crystal  symmetry  system  functional  remark  result
Zn(C2H5)2Cl adsorbed on Ru(0001)  -  -  RPBE//rev-vdW-DF2  the same calculation in rev-vdW-DF2 missed its lab check  formation energy (against Zn(s), CH4(g), HCl(g) and H2(g)) 3.15 eV
InHfCu2  Fm-3m  r2SCAN-optimized geometry  LAK + Boltzmann transport with a constant mean free path  the same calculation in r2SCAN missed its lab check  apparent carrier density from the size of the mean Hall coefficient at 295 K 2.50 ×10²² cm⁻³; Hall mobility at 295 K per nm of mean free path 1.98 cm²/(V s)
ZrCl3 + NCO dissociation channel of the isolated ZrCl3(NCO) molecule  -  -  ωB97M-V//ωB97X-D3(BJ)  not checked against measurements  bond dissociation energy at 0 K 4.96 eV
2H-tungsten disulphide  -  substitutional Co on the W site  DD-RSH-CAM  this method missed its lab check  highest stable charge 0.00 e; lowest stable charge -2 e
amorphous ternary oxide containing gallium and zinc in a mole ratio of 1 to 5  -  O atom (bonded to 1 Ga and 3 Zn at 1.89 to 2.08 Å), undefected host, quenched structure no. 2  r2SCAN with semicore states  such values missed their lab check; a learned potential made the glass  quadrupole coupling C_Q of ¹⁷O -2.22 MHz
non-crystalline InGaZnO4  -  O atom (bonded to 2 Ga and 2 Zn; 2.86 Å from the defect) at interstitial H (charge -1; as H on metal; nearest metals Ga at 1.6 Å, Ga at 2.6 Å, In at 2.7 Å, Zn at 2.9 Å and Ga at 3.0 Å)  DFT-r2SCAN  such values missed their lab check; a learned potential made the glass; usually not the lowest form at this charge  quadrupole coupling C_Q of ¹⁷O -3.91 MHz; field-gradient asymmetry η 0.59
reactant complex of the gas-phase reaction Ru(C2H5)Cp(CO)2 + Si(O)(OSiH3)3 → Ru(CH3CH)Cp(CO)2 + Si(OH)(OSiH3)3  -  doublet; second reactant: a molecular model of a non-bridging oxygen, which is an Si-O radical; surface modeled: silica  r2SCAN-D4//ωB97X-D3(BJ)  not checked against measurements  enthalpy at 298 K relative to the separated reactants -117.9 kJ/mol
gas-phase reaction SiCl3N(CH3)2 → SiCl3NCH3 + CH3  -  -  CCSD(T)//PBE0-D3(BJ)  -  reaction enthalpy at 298 K 366.3 kJ/mol